Calculated properties

Compound & Symmetry & Method & Result \\
\hline
Y$_6$SeS$_5$ & C2/m & r2SCAN & atomic volume 21.6 Å3/atom \\
Hf$_4$C$_2$SeS & P$\bar{6}$m2 & r2SCAN & CIELAB lightness L* 75; a* value 2; CIELAB yellow-blue coordinate b* 11; C* (CIELAB color) 11 \\